Relaxed structures from a DFT study of cleavage through a sheet of S on N sites in the (100) plane of TiN (Fm-3m); 2.79 S per nm² or 1 per 4 primitive cells of the plane, neutral cell, cut between atomic planes 2.12 Å apart, with Ti and N outermost on both sides

They can include metastable forms, forms that only their symmetry keeps from distorting, and reference structures, such as a clean host or a free molecule. Many lattices were held, and may come from another functional. Learned potentials proposed many of the starting structures, and made any amorphous part.

A slab (23 N, 1 S and 24 Ti atoms), relaxed in r2SCAN with the first 16 atoms held:
48
Lattice="5.9841 0 0 0 5.9841 0 0 0 23.1" pbc="T T F"
Ti 0.001 0 10.481
Ti 2.993 0 10.481
N 1.497 1.496 10.481
N 4.489 1.496 10.481
Ti 0.001 2.992 10.481
Ti 2.993 2.992 10.481
N 1.497 4.488 10.481
N 4.489 4.488 10.481
N 0.001 0 12.597
N 2.993 0 12.597
Ti 1.497 1.496 12.597
Ti 4.489 1.496 12.597
N 0.001 2.992 12.597
N 2.993 2.992 12.597
Ti 1.497 4.488 12.597
Ti 4.489 4.488 12.597
N 1.496 1.496 6.205
N 4.49 1.496 6.205
N 1.496 4.487 6.205
N 4.49 4.487 6.205
Ti 0.001 0 6.371
Ti 2.993 0 6.375
Ti 0.001 2.992 6.374
Ti 2.993 2.992 6.371
N 0.001 0 8.361
N 2.993 0 8.36
Ti 1.498 1.494 8.38
Ti 4.487 1.494 8.38
N 0.001 2.992 8.363
N 2.993 2.992 8.361
Ti 1.498 4.489 8.38
Ti 4.487 4.489 8.38
Ti 0.001 2.992 14.61
Ti 0.001 0 14.701
Ti 2.993 0 14.668
N 1.496 1.497 14.729
N 4.49 1.497 14.729
Ti 2.993 2.992 14.701
N 1.496 4.486 14.729
N 4.49 4.486 14.729
Ti 1.545 1.447 16.738
Ti 4.44 1.447 16.738
Ti 1.545 4.536 16.738
Ti 4.44 4.536 16.738
N 0.001 0 16.834
N 2.993 2.992 16.834
N 2.993 0 16.888
S 0.001 2.992 18.011

A periodic cell of the crystal with a sheet of the guest (Ti24N23S), relaxed in r2SCAN:
{"group": "P4/mmm", "cell": {"a": 5.984, "c": 12.874}, "sites": [["N", "1d", 0.5, 0.5, 0.5], ["N", "2e", 0, 0.5, 0.5], ["N", "2g", 0, 0, 0.1608], ["N", "2h", 0.5, 0.5, 0.1652], ["N", "4i", 0, 0.5, 0.1656], ["N", "4j", 0.2512, 0.2512, 0], ["N", "8r", 0.25, 0.25, 0.3314], ["S", "1b", 0, 0, 0.5], ["Ti", "1a", 0, 0, 0], ["Ti", "1c", 0.5, 0.5, 0], ["Ti", "2f", 0, 0.5, 0], ["Ti", "2g", 0, 0, 0.3164], ["Ti", "2h", 0.5, 0.5, 0.3308], ["Ti", "4i", 0, 0.5, 0.332], ["Ti", "4k", 0.2705, 0.2705, 0.5], ["Ti", "8r", 0.2504, 0.2504, 0.1652]]}
